crystal	symmetry	functional	plasma frequency [eV]	rms Fermi velocity [×10⁵ m/s]	resistivity times mean free path [×10⁻¹⁶ Ω m²]	lowest plasma frequency [eV]	highest plasma frequency [eV]	resistivity times mean free path along best axis [×10⁻¹⁶ Ω m²]
tetragonal Ga2HfNi9	P4/mmm	DFT-r2SCAN	2.74	2.28	19.0	2.31	2.93	16.3
monoclinic B5Ca2Fe3	C2	DFT-r2SCAN	1.00	1.52	80.5	0.84	1.13	70.3